When cubic VF₂ (Pa3̄) (temperature: 300) is calculated with Boltzmann equation in r²SCAN (remark: without scattering by spins), the mean lattice thermal conductivity in r2SCAN at 300 K is 14.91 W/(m K), the lattice thermal conductivity in its worst direction at 300 K by the Boltzmann equation in r2SCAN is 14.91 W/(m K) and the ratio of the best direction's lattice thermal conductivity to the worst's at 300 K by the Boltzmann equation in r2SCAN is 1.00.
We ran DFT-r2SCAN on hexagonal CsBa₅Ta₄Nb₂O₁₈ (P6̄m2) and found that its bulk modulus is 158 GPa.
When Ir3Ge2Te (P21/c) is calculated with r²SCAN, with independent particles, the film's extinction coefficient k at 193 nm is 2.39, the film's refractive index n at 193 nm is 2.34 and the thickness for an optical density of 3 at 193 nm is 43 nm.
When As2SeS2 (P21/c) is calculated with DFT-HSE06, the calculated band gap is 2.5 eV. Experimentally, As2SeS2 (amorphous) has an optical gap of 1.79 eV (298 K, glass; edge at 15% transmission, 0.178 cm thick (absorption about 8 cm-1), optical transmission).
We ran r²SCAN+rVV10 on the (100) surface plane of tetragonal Ba₄PdSb₂ (I4̄2d) and found that its surface energy is 0.6 J/m2.
When rhombohedral KNaSn₂Cl₆ (R3) is calculated with DD-r²SCANH with spin-orbit coupling, the calculated band gap is 5.1 eV.
When Sr2H2O (P-3m1) is calculated with a calculation of effective masses (r²SCAN on HSE06's structure, without spin-orbit coupling), the holes' distance to the next band at their edge is 1.56 eV.
We ran r²SCAN+rVV10 on orthorhombic La₂Te₃ (Pnma) and found that its shear modulus is 27 GPa and its Young's modulus is 68 GPa.
When tetragonal Sr₄PtAs₂ (I4̄2d) is calculated with DFT-r2SCAN, the net moment is 0.0 μB/atom.
We ran rev-vdW-DF2 on trigonal NaLa₂BiSeS (P3̄m1) and found that its volume is 30 Å³/atom.
We ran DFT-PBEsol on NaCl-type SnP and found that its energy of formation is -0.1 eV/atom.
We ran DFT-HSE06 on hexagonal Al₃BC (P6₃/mmc) and found that its density is 2.76 g/cm³.
When rhombohedral Ni₆Zn (R3̄) is calculated with DFT-PBEsol, the phonon-limited resistivity at 300 K along the best direction is 3.81 μΩ cm, the mean spin polarisation of a current that phonons alone scatter is 89 %, the size of the mean spin polarisation of a current that phonons alone scatter is 89 % and the largest spin polarisation along any direction of a current that phonons alone scatter is 90 %.
We ran r²SCAN+U on Ca4Al3CrSiBO14 (P1) and found that its shear modulus is 52 GPa and its Young's modulus is 136 GPa.
We ran r²SCAN+rVV10 on monoclinic ordered MoTe₁.₅Se₀.₅ (Pm) and found that its energy of formation is -0.4 eV/atom.
We ran DFT-r2SCAN on rhombohedral Tb₅YN₄ (R3̄m) and found that its energy of formation is -1.5 eV/atom.
When monoclinic PtPo₇O₁₆ (C2/c) is calculated with DFT-r2SCAN, the net moment is 0.0 μB/atom.
We ran DFT-r2SCAN on the (311) surface of Sc2InS4 (Fd-3m) and found that its surface energy is 0.5 J/m2.
We ran DFT-HSE06 on monoclinic LiMg₂InSb₄ (Pc) and found that its calculated band gap is 0.8 eV.
We ran r²SCAN+rVV10 on cubic CsRbTlAsTe₃ (P2₁3) (temperature: 300) and found that its lattice thermal conductivity along c at 300 K by the Boltzmann equation in r2SCAN is 0.22 W/(m K).
When orthorhombic CuNiO₂ (Cmmm) is calculated with r²SCAN+U, the net moment is 0.0 μB/atom.
When tetragonal HgIn₂Te₄ (P4̄2m) is calculated with r²SCAN+rVV10, the density is 6.34 g/cm³, the energy above competing phases is -12 meV/atom and the cohesive energy is 2.67 eV/atom. In the lab, HgIn2Te4 (phase not stated) shows a density of 6.3 g/cm³ (defect chalcopyrite structure uncertain).
We ran DFT-r2SCAN on the (11-20) surface of VTc6Ge (P-6m2) and found that its work function is 4.2 eV.
When SnTe2 (P-3m1) is calculated with G0W0@r²SCAN, the lifetime of electrons at 2 eV by G0W0 is 3.4 fs, the inelastic mean free path of electrons at 2 eV by G0W0 is 1.5 nm, the inelastic mean free path of electrons at 5 eV by G0W0 is 1.9 nm, the lifetime of holes at 2 eV by G0W0 is 2.4 fs and the inelastic mean free path of holes at 2 eV by G0W0 is 1.5 nm.
We ran DFT-HSE06 on tetragonal ordered GaSb₀.₈P₀.₂ (I4̄) and found that its calculated least direct gap is 1.07 eV.
We ran r²SCAN+rVV10 on cubic K₂LiAlH₆ (Fm3̄m) and found that its bulk modulus is 34 GPa.
When Ge5P12Se5 (Pm) is calculated with DFT-HSE06, the calculated least direct gap is 1.07 eV.
When tetragonal Ba₈HfTi₇O₂₄ (I4mm) is calculated with r²SCAN with the gap of HSE06, with independent particles, the highest principal refractive index at 532 nm is 2.32.
When monoclinic FeRh₁₅O₂₄ (Pc) is calculated with r²SCAN+U, the energy of formation is -1.0 eV/atom.
When defect chalcopyrite CdAl2S4 (I-4) is calculated with G0W0@r²SCAN, with spin-orbit coupling where it matters, at 300 K, the density-of-states mass of the holes by G0W0 is 8.13 mₑ.
We ran r²SCAN+rVV10 on SnC2H6F2 (P21/c) and found that its density is 2.73 g/cm³, its energy above competing phases is 80 meV/atom and its cohesive energy is 3.90 eV/atom.
When the (101̄0) surface plane of trigonal Zn(OH)₂·H₂O (P31c) is calculated with DFT-r2SCAN, the surface energy is 0.3 J/m2.